* bare Cu(111) versus methylated amorphous SiO₂ (SiOCH model) with 2.8 Si-CH₃ per nm² and 1.4 OH per nm², initial uptake of (cyclopentadienyl)tris(dimethylamido)hafnium with no inhibitor, under 10 Pa of precursor: transition-state theory on r²SCAN+rVV10 (no better than guessing on published processes) (remark: this method missed its lab check on sticking probabilities; first steps on ideal surfaces, not a film's selectivity; one patch of a glass that a learned potential made; the slab may have a lower form; this approach missed its lab check on selectivity; uptake on Cu(111) may be too high) log10 of the uptake rate on Cu(111) over that on SiOCH (150 °C) 0.0, log10 of the uptake rate on Cu(111) over that on SiOCH (250 °C) -0.1, log10 of the uptake rate on Cu(111) over that on SiOCH (350 °C) -0.3